Ga2Pb in I4/mmm
functional: BEEF-vdW
remark: doubtful
mean carrier speed at the Fermi energy: 11.60 10⁵ m/s

arsenic(II) sulfide in P6_3mc
functional: LDA
mean carrier speed at the Fermi energy: 3.691 10⁵ m/s

Mo2NiCo in P4/mmm, on the lattice of Mo2RhCo
functional: vdW-DF-cx
remark: doubtful
mean carrier speed at the Fermi energy: 3.106 10⁵ m/s

CsCl-type IrTi, at 4 GPa
functional: PBEsol
remark: doubtful
mean carrier speed at the Fermi energy: 2.993 10⁵ m/s